Within optB88-vdW//r2SCAN+rVV10, the reaction N-H* + GeH4 → N-GeH3* + H2 on amorphous Si2N2O surface model with NH2, OH and NH groups at respective areal densities of 1.7, 3.4 and 3.4 nm⁻² (surface cell area 1.18 nm²) (remark: not checked against measurements; its edge-sharing tetrahedra may be unusually reactive; one patch of a glass that a learned potential made; the slab has a lower form) is found to have a reaction energy (from the separated reactants to the adsorbed products) of -0.09 eV, a reaction energy (from the separated reactants to the separated products) of -0.02 eV and a desorption energy of the gaseous product of 0.07 eV.
Within transition-state theory on HSE06-D3(BJ)//r2SCAN+rVV10 with a ωB97M-V cluster correction, the etch step (*O)3Si(CF3) + HCl(g) → (*O)2SiCl(CF3) + *OH (HCl breaking the Si-O back bond) on α-cristobalite SiO2(101) surface with 4.9 single silanols/nm² (cell area 1.63 nm²) (remark: r2SCAN+rVV10 missed its lab check on barriers) is found to have a log10 of the rate of crossing the barrier in s⁻¹ (from the gas at 1 Torr, per free site, 25 °C) of -21.3, a log10 of the rate of crossing the barrier in s⁻¹ (from the gas at 1 Torr, per free site, 250 °C) of -11.3, a log10 of the rate of crossing the barrier in s⁻¹ (from the gas at 1 Torr, per free site, 600 °C) of -5.9, a log10 of the rate constant of crossing the barrier in s⁻¹ (from the adsorbed state, 25 °C) of -17.5, a log10 of the rate constant of crossing the barrier in s⁻¹ (from the adsorbed state, 250 °C) of -5.1 and a log10 of the rate constant of crossing the barrier in s⁻¹ (from the adsorbed state, 600 °C) of 1.5.
Within optB88-vdW//rev-vdW-DF2, MoCl5 (P-1, No. 2) (remark: not checked against measurements; has imaginary modes; open d shells are described poorly without a U) is found to have a harmonic free energy of formation at 200 °C (from solid Mo and Cl2 gas at 1 bar) of -0.756 eV/atom, a harmonic free energy of formation at 300 °C (from solid Mo and Cl2 gas at 1 bar) of -0.695 eV/atom and a harmonic free energy of formation at 400 °C (from solid Mo and Cl2 gas at 1 bar) of -0.634 eV/atom.
The reaction SiH3(g) + Cl* → SiH3Cl(g) (abstraction by a radical) at a surface Ge atom next to Ge on Cl-terminated Si(001)-(2×1) (2.36 nm² supercell) was studied in rev-vdW-DF2//r2SCAN+rVV10 (remark: r2SCAN+rVV10 missed its lab check on barriers; a barrierless path may exist), where its activation barrier (from the adsorbed state) equals -0.02 eV, its transition-state energy (relative to the separated reactants) equals -0.22 eV, its reverse barrier (from the adsorbed products) equals 1.10 eV and its overall barrier (largest rise from any state to a later one, desorption included) equals 0.26 eV.
Within r2SCAN+rVV10, wurtzite AlN alloyed with Sc at 41.7% of the cation sites ((0001) monodomain film, in-plane biaxial strain -2%, a single quasi-random Al28Sc20N48 configuration) (remark: not checked against measurements) is found to have an elastic constant C11 of 311 GPa, an elastic constant C12 of 160 GPa, an elastic constant C13 of 141 GPa, an elastic constant C33 of 227 GPa and an elastic constant C44 of 85 GPa.
An O atom (neighbours Zn at 2.04 Å (which has 4 O), In at 2.09 Å (4 O), In at 2.21 Å (6 O), In at 2.26 Å (6 O); 3.61 Å from the defect) at an O vacancy (charge +1; the missing O was bonded to 2 In and 1 Zn; nearest metals In at 2.0 Å, Zn at 2.1 Å, In at 2.2 Å, In at 3.1 Å and In at 3.3 Å) in amorphous indium zinc oxide with an atomic In:Zn ratio of 1:1 was studied in DFT-r2SCAN (remark: a learned potential made the glass; it may ionize in a larger cell; this form is never the stable one in HSE06), where its net s spin on the atom (in its PAW sphere) equals 0.003 electrons and its net p spin on the atom (in its PAW sphere) equals 0.036 electrons.
Within RPBE on rescaled r2SCAN geometries, a freestanding (110) thin film (t = 1.88 nm) of Al3Sc (Pm-3m, No. 221) (13 atomic planes, both outermost planes Al, [001] transport at 300 K) (remark: not checked against measurements) is found to have a ballistic conductance per width (Fermi level shifted by -0.2 eV) of 12.9 G₀/nm, a ballistic conductance per width (Fermi level shifted by -0.1 eV) of 13.3 G₀/nm, a ballistic conductance per width (Fermi level shifted by +0.1 eV) of 11.2 G₀/nm and a ballistic conductance per width (Fermi level shifted by +0.2 eV) of 11.3 G₀/nm.
Within r2SCAN+rVV10, polar orthorhombic (Pca21) ZrO2 with Zn on 3.12% of the cation sites and Mo on 3.12% of the cation sites (stress-free, one quasi-random Zr30ZnMoO64 cell, single domain, axis 1 the long one and 3 along the polarization as counted from fluorite) (remark: not checked against measurements) is found to have a piezoelectric constant d33 of -2.8 pm/V, a piezoelectric constant d31 of -5.8 pm/V, a piezoelectric constant d32 of -3.4 pm/V, a piezoelectric constant d15 of -4.1 pm/V, a piezoelectric constant d24 of 9.0 pm/V and a piezoelectric constant d33,f of a clamped film (along c) of -5.37 pm/V.
Interstitial H next to interstitial H in monoclinic HfO2 (P21/c) (net spin 1 μB at charge -1 and 0 μB at charge -2, in a metastable form at charge -1) was studied in DFT-r2SCAN (remark: one charge is never the lowest (negative U); it has rearranged away from the named sites; the pair isn't bound at some charges; other motions may carry the capture; the carrier moves to other atoms on the way, and a lower barrier may exist; the host also self-traps holes; such barriers missed their lab check, and real ones can be far lower), where its Marcus capture barrier (hole capture at charge -2) equals 0.04 eV.
Within transition-state theory on ωB97M-V//r2SCAN+rVV10, Mo(CO)6 adsorbed on a full inhibitor layer of acetic acid (bound by AcOH + NH2* → C2H3O2* + NH3; 4.3 per nm²), less one molecule per cell, on a-Si3N4 slab terminated by NH2 (4.3 nm⁻²) and NH (4.3 nm⁻²) (cell footprint 1.16 nm², gas pressure set to 10 Pa) (remark: not checked against measurements; one patch of a glass that a learned potential made; the slab has a lower form; with estimated vibrations) is found to have a log10 of the equilibrium fractional coverage by the intact molecule, ignoring reactions (250 °C) of -6.9.
Within LAK + Boltzmann transport with a constant mean free path, NaGe6As6 (C2/m, No. 12) (r2SCAN-relaxed structure, b < c < a) (remark: the same calculation in r2SCAN missed its lab check; a component's sign depends on the scattering that is assumed; so anisotropic that a polycrystal's value can lie far from the mean) is found to have an ordinary weak-field Hall coefficient at 295 K (negative if electron-like) (averaged over directions) of -10.2 ×10⁻¹⁰ m³/C.
Within scalar-relativistic r2SCAN, an isolated pair of neutral Ru and Pt atoms (lowest electronic state found, positive if the Pt end is positive) is found to have a dipole moment (0.9 Å apart) of -2.78 D, a dipole moment (1 Å apart) of -2.91 D, a dipole moment (1.1 Å apart) of -0.46 D, a dipole moment (1.2 Å apart) of -0.38 D, a dipole moment (1.3 Å apart) of -0.68 D and a dipole moment (1.4 Å apart) of -0.65 D.
O at a vacancy trap on the Al sublattice of Ti2AlC (P6_3/mmc, No. 194) (O coordination: 3 Ti, incl. E_f(V_Al) vs. elemental Al, O source: H2O, H2 released) was studied in DFT-r2SCAN (remark: not checked against measurements), where its solution energy (without zero-point energy) equals 0.96 eV and its solution energy (with zero-point energy) equals 0.73 eV.
Rh_i in amorphous Si3N4 (total cell charge +1, mean over cells of the lowest-energy site) was studied in DFT-r2SCAN (remark: this method missed its lab check; a learned potential made the glass; the guest binds to a flaw of the glass in some cells), where its distance from Rh to its nearest atom equals 2.03 Å.
Within r2SCAN+rVV10 with HSE06 band edges, a Mn interstitial (Mn(i)) in 2H-WSe2 (P6_3/mmc, No. 194) (at the chemical-potential limit giving the lowest formation energy, Δμ(Mn) = -1.07 eV (elemental reference)) (remark: a lower state may be missing; the defect may not keep this charge in a larger cell; not checked against measurements) is found to have a formation energy with Fermi level at valence band top (charge -2) of 6.84 eV.
the gas-phase conversion of WOF4 to WO(NH2NH)F3 via protonolysis by N2H4 with release of HF was studied in transition-state theory with Eckart tunneling on ωB97M-V//ωB97X-D3(BJ) (remark: this method missed its lab check on rates), where its log10 of the reaction probability per collision (100 °C, high-pressure limit) equals -6.8, its log10 of the reaction probability per collision (200 °C, high-pressure limit) equals -6.5, its log10 of the reaction probability per collision (300 °C, high-pressure limit) equals -6.3 and its log10 of the reaction probability per collision (400 °C, high-pressure limit) equals -6.2.
the gas-phase dissociation FeCp(SiH3)(CO) → FeCp(CO) + SiH3 was studied in PBE0-D3(BJ)//ωB97X-D3(BJ) (remark: not checked against measurements), where its bond dissociation energy at 0 K equals 1.90 eV.
Within r2SCAN+rVV10, polar orthorhombic (Pca21) HfO2 with Sn on 18.8% of the cation sites (stress-free boundary conditions, one quasirandom Hf26Sn6O64 simulation cell, whole-cell polarization switching that swaps polar and spacer layers) is found to have a volume per cation site (at the transition state) of 34.85 Å³ and a computed band gap (at the transition state) of 4.51 eV.
Within DFT-PBEsol, the A step (close-packed, with a square microfacet) on the N-ended (111) surface of TiN (Fm-3m) (unreconstructed, one layer high, from the vicinal (112) surface with terraces 6.9 Å wide, second lowest-energy edge termination in PBEsol at midway chemical potentials, whose least coordinated atom is Ti with 3 neighbours, with 1.3 fewer N atoms per period than the crystal and its terraces would have) is found to have a lowering of the step energy by relaxation (per period) of -2076 meV, a number of missing neighbours per period (within 2.53 Å, beyond the terraces') of 0.0, a step period of 2.98 Å and a step height of 2.43 Å.
the aqueous conversion of [Mn(OH)(H2O)5]⁺ (octahedral, sextet) to [Mn(OH)(H2O)4]⁺ (trigonal bipyramidal, sextet) (balanced by liquid water) was studied in ωB97M-V/SMD//B3LYP-D4 with no outer waters (remark: not checked against measurements), where its standard Gibbs energy change at 25 °C equals 6.7 kJ/mol.
Within r2SCAN+rVV10, anatase TiO2 with 2 Al for Ti and 2 F for O in 8 formula units (lowest arrangement found, stress-free, space group P2221) (remark: not checked against measurements) is found to have a mean bond length of Ti of 1.933 Å, a shortest bond of Ti of 1.875 Å, an effective coordination number of Ti of 5.7, a largest displacement of Ti from its ideal site of 0.12 Å, a mean bond length of Al of 1.868 Å and a shortest bond of Al of 1.824 Å.
the surface step WHCl5* + H* → WCl5* + H2* on the (110) face of tungsten was studied in harmonic transition-state theory on r2SCAN+rVV10//rev-vdW-DF2 (remark: the same calculation in rev-vdW-DF2 missed its lab check on barriers; a pose with a barely broken bond is lower; only an estimate, as no saddle converged), where its log10 of the forward rate constant in s⁻¹ (200 °C, per site at unit coverages) equals -6.8, its log10 of the forward rate constant in s⁻¹ (300 °C, per site at unit coverages) equals -3.5 and its log10 of the forward rate constant in s⁻¹ (400 °C, per site at unit coverages) equals -1.1.
Within HSE06 (relaxed in HSE06), an O2 molecule at an interstitial site in amorphous InGaZnO with an In:Ga:Zn ratio of 2:3:1 (cavity-adjacent site, triplet η¹-O2 when q = 0, terminal O not metal-coordinated, bound O at r(Zn–O) = 2.21 Å, EC − EF = 0, relative to O2(g)) (remark: a learned potential made the glass; not checked against measurements, and a related check on crystals missed; without dispersion; one site in one model; the glass itself moved as HSE06 relaxed it) is found to have a formation energy (charge -1) of 0.60 eV and a formation energy (charge -2) of 0.04 eV.
splitting of chemisorbed CH3CHCH into adsorbed CH3CHC and a hydrogen adatom on Al-terminated θ-CuAl2(001) was studied in harmonic transition-state theory on rev-vdW-DF2 (remark: this method missed its lab check on barriers), where its log10 of the forward rate constant in s⁻¹ (200 °C) equals 2.6, its log10 of the forward rate constant in s⁻¹ (300 °C) equals 4.5, its log10 of the forward rate constant in s⁻¹ (400 °C) equals 5.9 and its log10 of the backward rate constant in s⁻¹ (300 °C, per site at unit coverages) equals 9.4.
Within rev-vdW-DF2, Ru(chd)(CO)3 adsorbed on Ru(10-11) (chd: 1,3-cyclohexadiene) (remark: this method missed its lab check; some starts fell apart, so it may be short-lived) is found to have an adsorption energy (negative if bound) of -4.48 eV and a formation energy (against Ru(s), CH4(g), H2O(g) and H2(g)) of 7.53 eV.
Within r2SCAN+rVV10, non-polar orthorhombic (Pbcn) HfO2 with La on 12.5% of the cation sites and F on 6.25% of the anion sites (stress-free, one quasi-random Hf28La4O60F4 cell) is found to have a volume per cation site of 37.50 Å³.
monoclinic (P21/c) HfO2 with Al on 12.5% of the cation sites and compensating vacancies on 3.12% of the O sites, with the dopants clustered on neighbouring sites (stress-free, Hf28Al4O62 cell) was studied in DFT-r2SCAN (remark: not checked against measurements), where its computed band gap (counting any defect levels) equals 4.34 eV.
A surface Zn atom (bonded to 4 O; 2.5 Å below the adsorbate-free surface's top heavy atom) beside reacted ClF3 (split into ClF2O (with O from the slab, on In) and F (on In)) on amorphous InGaZnO4 with 6.9 OH groups/nm² (surface concentration Γ = 0.86 nm⁻²) was studied in r2SCAN ΔSCF on r2SCAN+rVV10 geometries (remark: its lab check passed, but had no case like this; one small patch, and a learned potential made the glass; the surface is metastable, as it has a lower form; its calibration, in a metal, may not carry over; other products may be lower), where its core-level Zn 2p3/2 binding energy (from the vacuum level of the adsorbate-free surface, calibrated to one measured line) equals 1026.17 eV.
Within rev-vdW-DF2, the band of the rock of CH3 bonded to N (mixed with the rock of CH3 bonded to C; the lower in wavenumber of 2 such; 5 modes per cell) at the reacting site after the step Si-H* + Hf(NEtMe)4 → Si-Hf(NEtMe)3* + HNEtMe on Si(100)-(2×1), with one H on each dimer atom (1.2 nm² cell) (remark: not checked against measurements; the product may have lower forms) is found to have an infrared intensity (per cell, field normal to the surface) of 5.3 km/mol.
Within harmonic transition-state theory on optB88-vdW//rev-vdW-DF2, the reaction C2H4* → CH2CH* + H* on Ir(111) precovered with 7.8 CH per nm² (1.03 nm² cell) (remark: the same calculation in rev-vdW-DF2 missed its lab check on clean surfaces' barriers; any barrier to entering the layer is left out) is found to have a log10 of the reaction probability per collision from the gas (300 °C, if the layer doesn't block it) of -1.5.
Within r2SCAN-D4/SMD//B3LYP-D4, the aqueous oxidation of the Si-Si bond of SiH3-SiH3 (a cluster model of silicon) by H2O2 with HF (3 additional explicit water molecules, 1 M preassociated etchant, single-step oxidation) (remark: this method missed its lab check) is found to have a Gibbs energy barrier at 25 °C (largest rise from the reactants or any minimum reached first) of 85.9 kJ/mol and a log10 of the Eyring rate per bond in s⁻¹ (25 °C, 1 mol/L of preassociated etchant) of -2.3.
SiCl3I* on Si-terminated CoSi2(111) was studied in r2SCAN+rVV10//rev-vdW-DF2 (remark: the same calculation in rev-vdW-DF2 missed its lab check), where its adsorption energy (negative if bound) equals -0.50 eV and its formation energy (against HCl(g), SiH4(g), HI(g) and H2(g)) equals -3.64 eV.